First-principles data

## intermetallic Ta<sub>3</sub>Ru [P4/mmm, no. 123]
r2SCAN results
magnetic moment: 0.00 Bohr magnetons per atom

## intermetallic HfPd<sub>2</sub> [P6<sub>2</sub>22, no. 180]
r2SCAN results
magnetic moment: 0.00 Bohr magnetons per atom